First-principles data

Task: estimate the DFT-PBEsol result for a Zr dopant on a Nb site (site 2 of 2) in ordered Ta0.5Nb2.5Ir (space group P-4m2, No. 115) (1 out of 20).
Answer: DOS within ~0.4 eV of E_F 0.717 states/eV per atom

Q: What does r²SCAN+SOC give for NbSe7TeW3 (space group P3m1, No. 156)?
A: The DOS within ~0.4 eV of E_F is 0.254 states/eV per atom.

Q: What does SevenNet-l3i5 (machine-learned potential) give for the neutral Pd self-interstitial in Li2O6PdTe (space group R3, No. 146) (40-atom host supercell, chemical potentials taken from the elemental phases)?
A: The formation energy is 1.78 eV.

Task: estimate the DFT-PBEsol result for Mn substituting for Rh in CaAgRhH6 (space group F-43m) (1 in 4).
Answer: M_tot per cell 2 Bohr magnetons

Task: estimate the DFT-r2SCAN result for AgAuLa4Ni8Sb6 (space group I-42m, No. 121).
Answer: ρ 8.673 g/cm3, avg. NN distance r_NN 2.670 Å, unit cell dimension a 6.278 Å, c-axis lattice parameter 20.02 Å, mean nearest-neighbour (NN) distance of gold for a coordination number of 4 2.531 Å and mean nearest-neighbour (NN) distance of silver for a coordination number of 4 2.550 Å

Task: estimate the DFT-r2SCAN result for a neutral missing Pt atom (site 1 of 3) in Pt3Sr (space group R-3m, No. 166) (cell size N_atoms = 36).
Answer: DOS within ~0.4 eV of E_F 0.565 states/eV per atom

Task: estimate the RS-DDH result for Y2Sc3InN6 (space group C2).
Answer: calculated largest energy gap near the Fermi level 1.620 eV and calculated HOMO-LUMO energy gap ΔE_HL 1.620 eV

Task: estimate the DFT-HSE06 result for Al substituting for Si (next to 1 Ir, 7 Nb and 1 Si) in Nb2IrSi2 (space group C2/m) (1 in 12).
Answer: DOS within ~0.4 eV of E_F 0.345 states/eV per atom

Task: estimate the DFT-HSE06 result for Co4PdNi (space group Amm2) (remark: doubtful: it includes the strain energy of another functional's geometry).
Answer: ΔE_f -0.01 eV per atom

Q: What does DFT-HSE06 give for Sc4CBiPb (space group Cmcm)?
A: The volume per atom is 21.6 Å³/atom.

Task: estimate the MVS result for Al4Pt2Ti (space group R-3m, No. 166).
Answer: total magnetic moment per atom 0.13 Bohr magnetons per atom

Task: estimate the DFT-r2SCAN result for rock-salt AmAs.
Answer: total magnetic moment per atom 3.01 Bohr magnetons per atom

Q: What does DFT-r2SCAN give for a Ge dopant on an Al site in AlMo6Ti (space group Pm-3, No. 200) (1 out of 4)?
A: The unit cell dimension a is 4.988 Å, the ⟨d⟩ from the doped site to its 12 NNs is 2.784 Å and the per-atom volume change ΔV/V_0 is -0.061 %.

Task: estimate the DFT-r2SCAN result for a neutral missing Pd atom (site 2 of 5) in AgHfPd14 (space group P4/mmm, No. 123) (cell size N_atoms = 32).
Answer: DOS within ~0.4 eV of E_F 1.034 states/eV per atom

Task: estimate the r²SCAN+rVV10 result for Ca2Fe2Ge2N (space group C2/m) (remark: doubtful: it includes the strain energy of another functional's geometry).
Answer: ΔE_f -0.52 eV per atom

Q: What does DFT-r2SCAN give for a neutral missing H atom in B3CsH3 (space group Fm-3m, No. 225) (28-atom host supercell, chemical potentials taken from the elemental phases)?
A: The formation energy is 2.19 eV.

Q: What does HISS+SOC give for Al4AsGaSb4 (space group R3m, No. 160)?
A: The calculated largest energy gap near the Fermi level is 0.496 eV and the calculated HOMO-LUMO energy gap ΔE_HL is 0.496 eV.

Q: What does DFT-r2SCAN give for ScMnFeCoC (space group Pmmm)?
A: The total magnetic moment per atom is 0.80 Bohr magnetons per atom.

Task: estimate the SevenNet-l3i5+D3(BJ) (machine-learned potential) result for Ca2FH3 (space group Pmc2_1, No. 26).
Answer: B_0 55 GPa

Task: estimate the PBEsol+DMFT result for a Fe dopant on a Cu site in chalcopyrite CuInSe2 (space group I-42d, No. 122) (with 25% iron).
Answer: largest long-lived d-shell local moment in the paramagnetic state 2.839 Bohr magnetons and maximum equal-time d-shell moment 2.899 Bohr magnetons

Task: estimate the DFT-HSE06 result for an Au dopant on a W site in epsilon-CW2 (1 out of 18).
Answer: DOS within ~0.4 eV of E_F 0.361 states/eV per atom

Q: What does DFT-PBEsol give for a S dopant on an O site (site 2 of 2) in CrO2 (space group Pnma, No. 62) (with 12.5% sulfur) (remark: doubtful: the k-mesh, or the interpolation on it, may be too coarse)?
A: The M_tot per cell is 8.166 Bohr magnetons.

Task: estimate the DFT-r2SCAN result for CaFeGe2O6 (space group C2/c, No. 15).
Answer: shortest nearest-neighbor distance 1.718 Å

Task: estimate the DFT-HSE06 result for a (11-20)-oriented surface of C3Ta3W (space group R3m, No. 160) (thickness t = 6.1 Å).
Answer: DOS within ~0.2 eV of E_F 0.468 states/eV per atom

Task: estimate the DD-r²SCANH result for CaMgSe2 (space group Amm2, No. 38).
Answer: calculated band-gap energy 3.61 eV

Task: estimate the DFT-PBEsol result for a (100)-oriented surface of BeCd4Te5 (space group Imm2, No. 44) (thickness t = 4.4 Å).
Answer: IP 5.45 eV

Task: estimate the MS-B86bl result for a neutral missing O atom (next to 2 H) in H2NiO5Se (space group C2/c, No. 15) (cell size N_atoms = 36).
Answer: strong-absorption edge at α = 10 × 10⁴ cm⁻¹ 4.098 eV, reflectance at 589 nm 10.75 %, RI at 589 nm 1.976, extinction coefficient at 589 nm 0.006, RI at 193 nm 1.875 and extinction coefficient at 193 nm 0.509

Task: estimate the DFT-r2SCAN result for the (001) surface of Au5Ag6Cu (space group Immm) (12.0 Å film).
Answer: DOS within ~0.2 eV of E_F 0.268 states/eV per atom

Task: estimate the PET-OMAD-S+D3(BJ) (machine-learned potential) result for Ge2PtS2Te2 (space group C2/m, No. 12) (remark: doubtful: it relaxed to a cell whose proportions differ from the given one's by over 8%).
Answer: volume per atom 21.4 Å³/atom

Task: estimate the DFT (LDA) result for BBrMg2N2 (space group C2/c, No. 15).
Answer: ΔE_f -1.31 eV per atom

Task: estimate the DFT-r2SCAN result for a (10-10)-oriented surface of MgNiSc (space group P-62m, No. 189) (thickness t = 18.2 Å).
Answer: avg. NN distance r_NN 2.626 Å, geometric slab thickness excluding atomic radii 16.66 Å and shortest nearest-neighbor distance 2.522 Å

Task: estimate the DFT-PBEsol result for RhCoAl2 (space group P4/mmm).
Answer: total magnetic moment per atom 0.02 Bohr magnetons per atom